Simulation summary

PBEsol gives Ge2Si3 (R3m) (ε_biax = +3% in the (0001) plane) a ΔE vs. the undeformed cell of 22.18 meV/atom and a ⟨σ_∥⟩ (tension positive) of 5.374 GPa.
WC gives Cd4MnS5 (R3m) (ε_biax = -3% in the (0001) plane) a magnetic moment per atom of 0.5 μB per atom.
PET-OMAD-S (machine-learned potential) gives HfZr3O8 (I-42m) (ε_biax = +1.6% in the (110) plane) a ΔE vs. the undeformed cell of 4.784 meV/atom and a ⟨σ_∥⟩ (tension positive) of 4.050 GPa.
SCAN gives TlGaBi2 (P4/mmm) a ΔH_f of 0.2 eV atom⁻¹.